Simulation summary

crystal	system	functional	Bader charge of N (one atom 1.4 Å from the defect's centre) [e]	Bader charge of N (mean over 2 atoms 1.7 Å from the defect's centre) [e]	Bader charge of Al (mean over 4 atoms 2.1 Å from the defect's centre) [e]	Bader charge of N (one atom 2.7 Å from the defect's centre) [e]	Bader charge of N (one atom 2.9 Å from the defect's centre) [e]	Bader charge of N (mean over 2 atoms 3.0 Å from the defect's centre) [e]
w-AlN	nearest-neighbor Ga_Al–N_i pair, charge -3	r2SCAN	-2.39	-2.17	2.43	-2.41	-2.38	-2.24